Computed values

DFT-r2SCAN gives Y2AlGe2 in P4/mbm, No. 127 an average interband ε₂ between 800 and 2500 nm of 24.
r2SCAN+U+rVV10 gives Cs2CrBr2Cl4 in Fmmm an avg. Bader charge (Cs) of 0.86 e, an avg. Bader charge (Cr) of 1.63 e, an avg. Bader charge (Br) of -0.41 e and an avg. Bader charge (Cl) of -0.63 e.
DFT-HSE06 predicts that LuCr4Am3O12 in Pm, No. 6 has a magnitude of the largest Am magnetic moment within atomic spheres of 5.41 Bohr magnetons and a magnitude of the largest Cr magnetic moment within atomic spheres of 2.42 Bohr magnetons.
DFT-r2SCAN gives Sr2Ag4Ga3Al in P-4m2, No. 115 a Sr 4d PDOS at EF (states/eV/Sr atom) of 0.53, an Ag 4d PDOS at EF (states/eV/Ag atom) of 0.070, a Ga 4s PDOS at EF (states/eV/Ga atom) of 0.043, a Ga 4p PDOS at EF (states/eV/Ga atom) of 0.67 and an Al 3p PDOS at EF (states/eV/Al atom) of 0.48.
DFT-r2SCAN predicts that Na4Sc3US8 in R-3m, No. 166 has a Sc 3d electron count per atom (filled states) of 1.6, a U 6d electron count per atom (filled states) of 2.3, a U 5f electron count per atom (filled states) of 3.1, an EF-referenced center of mass of the occupied U 5f partial DOS of -0.92 eV, a S 3p electron count per atom (filled states) of 4.9 and an EF-referenced center of mass of the occupied S 3p partial DOS of -4.04 eV.
r2SCAN+rVV10 gives Rb2SmYTe4 in P2/m an electron effective mass along [010] of 0.43 m₀, an effective electron mass in the a direction of 0.46 m₀ and an electron effective mass perpendicular to the ab plane of 0.74 m₀.
r2SCAN+rVV10 predicts that Tl5OCl2F in Cmc21 has a volume of 25.7 Å3/atom.
DFT-r2SCAN predicts that PuIn in P4/mmm, No. 123 has a Fermi-level DOS including spin-orbit effects of 1.01 per eV per atom.
r2SCAN+rVV10 predicts that Rb2AsBr5 in I4mm, No. 107 has a Rb 4p electron count per atom (filled states) of 6.0, a rubidium 4p band centre (filled states only, valence band top at zero) of -9.64 eV, an As 4s electron count per atom (filled states) of 1.9, an arsenic 4s band centre (filled states only, valence band top at zero) of -9.60 eV, an As 4p electron count per atom (filled states) of 2.5 and a Br 4p electron count per atom (filled states) of 5.4.
DFT-r2SCAN gives Ca3Zn3Al8 in Immm, No. 71 a Re(ε) at 633 nm of -3.0 and a dielectric loss factor ε″ at 633 nm wavelength of 32.
DFT-r2SCAN predicts that Ba5Zn2Sn in I4/mcm, No. 140 has a free-carrier plasma frequency of 1.28 eV, a root-mean-square Fermi velocity of 1.94 ×10⁵ m/s, a λ × ρ0 of 65.5 ×10⁻¹⁶ Ω m², a minimum plasma frequency of 0.84 eV, a maximum plasma frequency of 1.46 eV and an electrical resistivity times electron mean free path (ρ·λ) for transport along the best axis of 54.0 ×10⁻¹⁶ Ω m².
DFT-r2SCAN gives PdAg5Zn6 in Immm, No. 71 an absorption cross section per unit volume of a small sphere in water from 400 to 700 nm of 30 μm²/μm³ and an absorption cross section per unit volume of a small sphere in water from 700 to 1350 nm of 0.57 μm²/μm³.